Calculated properties

Formula, Space group, Case, Method, Remark, Result
WMoCu2Al8, "P312, No. 149", "neutral B(i), periodic cell with 36 atoms", DFT-PBEsol, -, density of states within about 0.4 eV of the Fermi energy 0.485 states/eV per atom
CoPt4Cu7, "P2/m, No. 10", -, DFT (r2SCAN), -, density of states within about 0.4 eV of the Fermi energy 0.478 states/eV per atom; spin polarisation in the vicinity of the Fermi level -13.47 %; highest spin moment of any atom 2.182 μB; mixing energy relative to Co5Cu7 and Pt5Cu7 in the Cmmm structure -45.64 meV atom⁻¹
Co2Pd, "P-62m, No. 189", "neutral V(Pd), periodic cell with 36 atoms", optPBE-vdW, -, density of states within about 0.4 eV of the Fermi energy 1.076 states/eV per atom; spin polarisation in the vicinity of the Fermi level -73.56 %; highest spin moment of any atom 1.834 μB
zeta′-Au5Sn, -, "Na(Sn), sublattice concentration 1/4", DFT-PBEsol, doubtful, density of states within about 0.4 eV of the Fermi energy 0.324 states/eV per atom
Zr5Sb3, "P63/mcm, No. 193", "neutral Sb(i), periodic cell with 48 atoms", SCAN+rVV10, -, density of states within about 0.4 eV of the Fermi energy 0.704 states/eV per atom
BaPdSi, P213, "Ga substituting for Si, 1 in 8", vdW-DF3-opt1, -, density of states within about 0.4 eV of the Fermi energy 0.423 states/eV per atom
Hf3Zn3N, "Fd-3m, No. 227", "Ag(Zn) (6-fold site), sublattice concentration 1/12", hybrid DFT (HSE06), -, density of states within about 0.4 eV of the Fermi energy 0.498 states/eV per atom
TaCrGaC, P-6m2, -, DFT (r2SCAN), -, density of states within about 0.4 eV of the Fermi energy 0.410 states/eV per atom; spin polarisation in the vicinity of the Fermi level 27.42 %; highest spin moment of any atom 1.914 μB